## a free-standing (10-10) film of 12 cation layers cut from α (corundum, R-3c) Al2O3, indexed on a 4.8 × 4.8 × 13.0 Å cell, with 9 H2O taken up on each face per 62 Å² cell
PBEsol on r²SCAN+rVV10 geometries results
remark: not checked against measurements
E_rel (refs. bulk R-3c α phase and free H2O, 0 K): -146.8 meV per cation